DFT results

formula & system & functional & remark & smallest-magnitude principal value of the ⁷³Ge hyperfine tensor [MHz] & ⁷³Ge principal hyperfine coupling constant of intermediate magnitude [MHz] & principal ⁷³Ge HFCC of greatest magnitude [MHz] \\
\hline
germanium-I & In(Ge)-S(Ge) complex, at the measured lattice, charge 0, spin 1/2, about C3v symmetry, nucleus: Ge with 4 Ge at 2.45 Å, 7.93 Å from the atom with the most spin, mean of 6 alike & HSE06 & the cell is far too small for this state; sensitive to the k-mesh; the isotropic part lacks core polarization & -11.8 & -12.0 & -12.6 \\